{"formula": "B2S2Te", "sg": "I41md", "case": "at 3 GPa", "xc": "PBEsol", "electron effective mass [m_e]": 0.90}
{"formula": "InGaAl2O6 (indium gallium aluminum oxide)", "sg": "Cm, #8", "case": "+3% biaxial strain in the (010) plane", "xc": "LDA", "electron effective mass [m_e]": 0.28}
{"formula": "lead scandium tantalum oxide", "sg": "Pmm2, #25", "xc": "LDA", "electron effective mass [m_e]": 1.01}
{"formula": "Ba2ZrTiO6", "sg": "Amm2", "case": "+1% uniaxial strain along [100], other dimensions held", "xc": "LDA+U", "electron effective mass [m_e]": 0.69}
{"formula": "TaLuN2F2", "sg": "P-4m2, #115", "xc": "rSCAN", "electron effective mass [m_e]": 0.82}
{"formula": "Zn5S4Te", "sg": "I-4m2, #119", "case": "+1% biaxial strain in the (001) plane", "xc": "PBEsol", "electron effective mass [m_e]": 0.14}
{"formula": "Bi2ScAlO6", "sg": "P4/mmm", "xc": "r²SCAN", "electron effective mass [m_e]": 0.19}
{"formula": "Mg2Zn4SSe5", "sg": "P3m1", "xc": "PBE", "electron effective mass [m_e]": 0.14}